{"compound": "clean NiSi(010) (Pnma setting, b the shortest axis)", "system": "surface Ni atom (bonded to 5 Si, and to Al of the adsorbate; 0.1 Å below the adsorbate-free surface's top heavy atom) beside intact adsorbed AlEt3, areal coverage of 0.89 per square nanometer", "method": "r2SCAN+rVV10", "remark": "the thin slab distorts; the surface is metastable, as it has a lower form; at best metastable, as a reacted form is lower", "d_min(Ni–Si) [Å]": 2.27, "largest bond length d(Ni–Si) [Å]": 2.53, "distance from surface Ni to the bonded Al atom of the adsorbate [Å]": 2.59}